BiNbO₆Sr (space group P3̄1c) by r2SCAN shifted to the HSE06 gap -> refractive index at 589 nm (across c) 2.27, refractive index at 589 nm (along c) 2.00
Ge₄La₂MgPd₃ (space group P4̄m2) by DFT (r2SCAN) -> reflectance (450 nm) 42 %, reflectance (550 nm) 45 %, reflectance (633 nm) 48 %, reflectance (650 nm) 48 %
Co₂FeTi₃ (space group P3̄m1) by DFT (r2SCAN) -> volume 13.3 Å³ per atom
Cl₈H₂NbTl (space group P1̄) by r2SCAN+rVV10 -> field gradient Vzz (H) 2.20 ×10²¹ V/m², field gradient's asymmetry (H) 0.02, quadrupole coupling size (H) 0.152 MHz, highest NQR line (H) 0.114 MHz